crystal, case, theory, remark, "log10 of the equilibrium fractional coverage by the intact molecule at 250 °C, ignoring reactions"
bare W(110), "tetrakis(tert-butoxo)hafnium adsorbed on a full inhibitor layer of acetic acid (bound by AcOH → C2H3O2* + ½ H2; 7.4 per nm²), 1.48 nm² cell, gas at 10 Pa", transition-state theory on r2SCAN+rVV10, not checked against measurements; with estimated vibrations, -10.7